DFT results

When Ga<sub>2</sub>Zr<sub>2</sub>Sc (P4/mbm) is calculated with DFT (r2SCAN), the permittivity at 633 nm (ε1) is -2.8 and the permittivity at 633 nm (ε2) is 14.
When InRu<sub>5</sub>Y<sub>6</sub> (Cmmm) is calculated with DFT (r2SCAN), the permittivity at 633 nm (ε1) is -4.6 and the permittivity at 633 nm (ε2) is 12.
We ran DFT (r2SCAN) on Sr2Rh2Ge (Fdd2) and found that its permittivity at 633 nm (ε1) is 0.73 and its permittivity at 633 nm (ε2) is 14.
When PtThSi (I4<sub>1</sub>md) is calculated with DFT (r2SCAN), the permittivity at 633 nm (ε1) is 6.2 and the permittivity at 633 nm (ε2) is 13.